When the gas-phase reaction BH2(NEtMe) → BH2 + NEtMe is calculated with CCSD(T)//PBE0-D3(BJ) (remark: not checked against measurements), the ΔH_diss(298 K) of the bond is 550.7 kJ/mol.
When the gas-phase reaction YCp3(SMe2) → YCp3 + Me2S is calculated with CCSD(T)//PBE0-D3(BJ) (remark: not checked against measurements), the ΔH_diss(298 K) of the bond is 66.3 kJ/mol.